{"formula": "tetra-auricupride (AuCu)", "case": "uniaxially strained by -0.8% along [110]", "xc": "EAM (force field)", "remark": "doubtful: it relaxed to a cell whose proportions differ from the given one's by over 8%", "strain energy [meV per atom]": 0.232, "σ (uniaxial, tension positive) [GPa]": -0.658}
{"formula": "In3PAs2", "sg": "Imm2", "case": "+1.6% biaxial strain in the (001) plane", "xc": "r2SCAN", "strain energy [meV per atom]": 3.516, "avg. in-plane stress (+ = tension) [GPa]": 1.272}
{"formula": "D019 Fe3Ga", "case": "(0001) plane strained biaxially by +3%, remaining dimensions unchanged", "xc": "PBEsol", "remark": "doubtful", "strain energy [meV per atom]": 24.50}
{"formula": "chalcopyrite ZnSiP2", "case": "biaxially strained by -1.6% in the (110) plane", "xc": "PET-OMat-S (machine-learned potential)", "strain energy [meV per atom]": 5.684, "avg. in-plane stress (+ = tension) [GPa]": -3.018}
{"formula": "ReSTe", "sg": "F-43m", "case": "+3% uniaxial strain along [110], other dimensions held", "xc": "PET-OMAD-S (machine-learned potential)", "strain energy [meV per atom]": 8.432, "σ (uniaxial, tension positive) [GPa]": 3.908}
{"formula": "PbS", "sg": "Amm2", "case": "+1.5% biaxial strain in the (001) plane", "xc": "PBEsol", "strain energy [meV per atom]": 1.161, "avg. in-plane stress (+ = tension) [GPa]": 0.471}
{"formula": "InGeTe3", "sg": "P-31m", "case": "+0.5% biaxial strain in the (0001) plane", "xc": "rev-vdW-DF2", "strain energy [meV per atom]": 0.368, "avg. in-plane stress (+ = tension) [GPa]": 0.399}
{"formula": "ZrAl3-type Pd3In", "case": "biaxially strained by -1% in the (001) plane", "xc": "PBEsol", "strain energy [meV per atom]": 1.157, "avg. in-plane stress (+ = tension) [GPa]": -1.228}
{"formula": "HfO2", "sg": "No. 31", "case": "shear strain of +3.38% between the [100] and [010] directions", "xc": "LDA", "strain energy [meV per atom]": 3.985, "σ_shear [GPa]": 3.529}
{"formula": "wurtzite GeC", "case": "biaxially strained by -0.75% in the (0001) plane", "xc": "PBEsol", "strain energy [meV per atom]": 2.131, "avg. in-plane stress (+ = tension) [GPa]": -3.845}
{"formula": "MgIn2S4", "sg": "No. 186", "case": "uniaxially strained by -0.5% along [1-100]", "xc": "r²SCAN+D3(BJ)", "strain energy [meV per atom]": 0.112, "σ (uniaxial, tension positive) [GPa]": -0.298}
{"formula": "Cu4AgAl5", "sg": "No. 123", "case": "uniaxially strained by +2.4% along [110]", "xc": "PET-OMAD-S (machine-learned potential)", "strain energy [meV per atom]": 3.671, "σ (uniaxial, tension positive) [GPa]": 3.199}
{"formula": "36H-SiC", "case": "shear strain of +4.5% between the [0001] and [11-20] directions", "xc": "PBEsol", "strain energy [meV per atom]": 10.38, "σ_shear [GPa]": 7.130}
{"formula": "CrRh3", "sg": "No. 221", "case": "biaxially strained by +1% in the (001) plane", "xc": "r2SCAN", "remark": "doubtful", "strain energy [meV per atom]": 3.012, "avg. in-plane stress (+ = tension) [GPa]": 3.536}
{"formula": "wurtzite InAs", "case": "biaxially strained by +1.6% in the (10-10) plane", "xc": "PBEsol", "strain energy [meV per atom]": 4.075, "avg. in-plane stress (+ = tension) [GPa]": 1.616}
{"formula": "AlN", "case": "shear strain of +2.25% between the [11-20] and [1-100] directions", "xc": "MEAM (force field)", "strain energy [meV per atom]": 1.004, "σ_shear [GPa]": 1.272}
{"formula": "CH3F2NOS", "sg": "No. 2", "case": "biaxially strained by +2% in the (100) plane", "xc": "r²SCAN+D4", "strain energy [meV per atom]": 0.438, "avg. in-plane stress (+ = tension) [GPa]": 0.300}
{"formula": "Sr4MgZnSb4", "sg": "No. 8", "case": "(001) plane strained biaxially by +1.5%, remaining dimensions unchanged", "xc": "PET-OMAD-S (machine-learned potential)", "strain energy [meV per atom]": 4.091, "avg. in-plane stress (+ = tension) [GPa]": 1.320}
{"formula": "BaCa2Sn", "sg": "Cmcm", "case": "+1.6% biaxial strain in the (001) plane", "xc": "HISS", "strain energy [meV per atom]": 2.805, "avg. in-plane stress (+ = tension) [GPa]": 0.656}
{"formula": "hexagonal diamond Si", "case": "shear strain of +1.5% between the [0001] and [1-100] directions", "xc": "LDA", "strain energy [meV per atom]": 0.673, "σ_shear [GPa]": 0.734}
{"formula": "CeAuGe", "sg": "No. 186", "case": "(11-20) plane strained biaxially by -2.4%, remaining dimensions unchanged", "xc": "PET-OMat-S (machine-learned potential)", "strain energy [meV per atom]": 15.08, "avg. in-plane stress (+ = tension) [GPa]": -4.715}
{"formula": "delafossite PdCoO2", "case": "uniaxially strained by -1% along [0001]", "xc": "MACE-MPA-0 (machine-learned potential)", "strain energy [meV per atom]": 0.886, "σ (uniaxial, tension positive) [GPa]": -2.693}
{"formula": "alpha-Ga4GeO8", "case": "uniaxially strained by -3% along [010]", "xc": "PBEsol", "strain energy [meV per atom]": 9.502, "σ (uniaxial, tension positive) [GPa]": -9.266}
{"formula": "Ta2WN3", "sg": "No. 143", "case": "biaxially strained by -3% in the (0001) plane", "xc": "PET-OMAD-S (machine-learned potential)", "strain energy [meV per atom]": 42.15, "avg. in-plane stress (+ = tension) [GPa]": -21.51}
{"formula": "zinc-blende SiGe", "sg": "F-43m", "case": "+2% uniaxial strain along [001]", "xc": "Tersoff (force field)", "strain energy [meV per atom]": 2.878, "σ (uniaxial, tension positive) [GPa]": 2.185}
{"formula": "TaCo6Cu", "sg": "No. 123", "case": "uniaxially strained by +1% along [001]", "xc": "EAM (force field)", "strain energy [meV per atom]": 0.397, "σ (uniaxial, tension positive) [GPa]": 1.078}
{"formula": "Sr2LaFe3O9", "sg": "No. 164", "case": "biaxially strained by +1% in the (0001) plane", "xc": "SevenNet-l3i5 (machine-learned potential)", "strain energy [meV per atom]": 1.732, "avg. in-plane stress (+ = tension) [GPa]": 2.252}
{"formula": "In3Ga4Sb3As4", "sg": "R3m", "case": "-2% biaxial strain in the (10-10) plane", "xc": "PBEsol", "strain energy [meV per atom]": 7.883, "avg. in-plane stress (+ = tension) [GPa]": -2.154}
{"formula": "BaSbH", "sg": "P1", "case": "+3% biaxial strain in the (010) plane", "xc": "PBEsol", "remark": "doubtful", "strain energy [meV per atom]": 6.247}
{"formula": "Mn4N", "sg": "Pm-3m", "case": "+3% biaxial strain in the (110) plane", "xc": "LDA", "strain energy [meV per atom]": 29.99, "avg. in-plane stress (+ = tension) [GPa]": 15.54}
{"formula": "AlSe", "case": "nanosheet, biaxially strained in plane by +1%", "xc": "r2SCAN", "strain energy [meV per atom]": 1.846, "mean in-plane stress (σxx + σyy)/2 (negative in compression) [N/m]": 0.983}
{"formula": "Mn5Ni", "sg": "Amm2", "case": "+1% uniaxial strain along [010]", "xc": "MEAM (force field)", "strain energy [meV per atom]": 0.494, "σ (uniaxial, tension positive) [GPa]": 1.282}